| formula | space group | system | method | remark | result |
|---|---|---|---|---|---|
| gas-phase dissociative electron attachment e⁻ + RuMeF → RuMe⁻ + F | - | - | CCSD(T)//ωB97X-D3(BJ) | not checked against measurements | 0 K thermochemical limit for the reaction 3.85 eV |
| O vacancy in a-InGaZnO4 (quench rate 270 K/ps) | - | 168-atom supercell, sample 1 | HISS + transition-state theory with r²SCAN prefactors | a learned potential made the glass; not checked against measurements; corrected for the glass's own relaxation | defect diffusivity at 100 °C in charge state +2, as log10(D in cm²/s) -24.8; defect diffusivity at 200 °C in charge state +2, as log10(D in cm²/s) -19.7; defect diffusivity at 300 °C in charge state +2, as log10(D in cm²/s) -16.4; defect diffusivity at 400 °C in charge state +2, as log10(D in cm²/s) -14.0 |
| SiCl4 adsorbed on a bare In0.5Ga0.5As(110) slab | - | molecular adsorption, coverage 0.69 nm⁻² | RPBE-D3//r²SCAN+rVV10 | the same calculation in r2SCAN+rVV10 missed its lab check; the alloy is an ordered stand-in; at best metastable, as a reacted form is lower in r2SCAN+rVV10 | adsorption energy, defined as E(adsorbate/surface) − E(surface) − E(free adsorbate) -0.40 eV |
| gaseous MoCl5(NH2) | - | name: amidopentachloromolybdenum | binary-encounter-Bethe (BEB) theory on Hartree-Fock orbitals with an ωB97M-V threshold | not checked against measurements; Hartree-Fock's electronic state may differ from DFT's | electron-impact total ionization cross section (TICS) at 100 eV 20.6 Å²; electron-impact total ionization cross section (TICS) at 200 eV 16.3 Å²; electron-impact total ionization cross section (TICS) at 500 eV 9.49 Å²; electron-impact total ionization cross section (TICS) at 1000 eV 5.73 Å² |
| cubic aluminum phosphide | - | tin dopant on a phosphorus site, in the q = -1 charge state | PBEsol | - | radial distance R of the 4 nearest Al atoms from Sn 2.52 Å; longitudinal force constant Φ_L(Sn–Al) for the 4 Al atoms nearest to Sn 7.9 eV/Å² |
| 2H-tungsten diselenide | P63/mmc | arsenic in an interstitial position | r²SCAN+rVV10 with HSE06 band edges | a lower state may be missing; a further charge may be stable | lowest thermodynamically stable charge state -1 e |
| second transition state in the aqueous oxidation of the Si-Si bond of Si(OSiH3)(SiH3)2-SiH3 (a cluster model of silicon under its native oxide) by peracetic acid | - | 3 further explicit waters, etchant at 1 mol/L, multistep oxidation; at this point: Si-O forms, Si-Si breaks, O-O breaks and H transfer | ωB97M-V/SMD//B3LYP-D4 | - | Wiberg bond order between the central Si and the leaving Si 0.78; q_IAO(central Si) 0.72 e; IAO charge q(Si) of the leaving atom 0.33 e |
| amorphous SiO2 film surface with an areal OH density of 4.1/nm² | - | reaction Mo(CO)6 → Mo(CO)5* + CO at a full inhibitor layer of bis(dimethylamino)dimethylsilane (bound by SiMe2(NMe2)2 + H* → SiC4H12N* + C2H7N; 2.1 per nm²), lateral cell area 1.45 nm², under 10 Pa of gas | transition-state theory on r²SCAN+rVV10 | not checked against measurements; one patch of a glass that a learned potential made; the slab has a lower form; with estimated vibrations | activation energy for reaction out of the adsorbed state from the Arrhenius equation at 250 °C 1.54 eV; log10 of the attempt frequency for reaction from the adsorbed state in s⁻¹ at 250 °C 12.5; log10 of the rate constant from the adsorbed state in s⁻¹ at 250 °C -2.3; log10 of the reverse rate constant in s⁻¹ at 250 °C 9.6; E_A (Arrhenius) for volatile product desorption at 250 °C 0.07 eV; log10 A (s⁻¹) for desorption of the gaseous product at 250 °C 13.5 |
| fluorinated monoclinic ZrO2(001), with 7.5 bridging F per nm² | - | recoil ejection of F from the surface, PKA: outermost F with 2 F–Zr bonds to the surface, E_PKA = 8.43 eV, direction: outward normal, cell: 1.07 nm², temperature: 0 K, one trajectory | r²SCAN molecular dynamics | the fragment may still share charge with the slab where its flight was stopped | F rise (t = 56.61 fs) 3.56 Å |
| monoclinic gallium oxide | - | pair made of a carbon dopant on an oxygen site and a nitrogen dopant on an oxygen site, charge 0, spin 1/2, on the O site with 3 Ga at a mean 1.87 Å and the O site with 3 Ga at a mean 1.87 Å, about Cs symmetry, nucleus: Ga with 5 O at 1.94 to 2.10 Å and 1 N at 2.06 Å, 2.94 Å from the atom with the most spin | HSE06 | this charge is never the stable one; the isotropic part lacks core polarization | smallest-magnitude principal value of the ⁶⁹Ga hyperfine tensor -20.7 MHz; middle principal value of A(⁶⁹Ga) by magnitude -21.2 MHz; largest-magnitude principal value of the ⁶⁹Ga hyperfine tensor -22.5 MHz |
| H-terminated Ge(100)-(2×1) with one H per dimer atom | - | reaction Ge-H* + HfCl4 → Ge-Cl* + HfHCl3 (ligand's swap with surface hydrogen), in-plane supercell area 1.28 nm² | r²SCAN+rVV10 | - | product-state bond length of the newly formed Ge–Cl bond 2.19 Å |
| tetragonal (P42/nmc) Hf0.5Zr0.5O2 with La on 12.5% of the cation sites and compensating vacancies on 3.12% of the O sites | - | clamped to the polar phase's (111) plane at 0% biaxial strain, in its own lowest orientation, one quasi-random Hf14Zr14La4O62 cell | r²SCAN+rVV10 | the tetragonal cell is distorted, and is tetragonal only on average | density ρ 7.981 g cm⁻³; effective polar vibrational mode frequency 247 cm^-1 |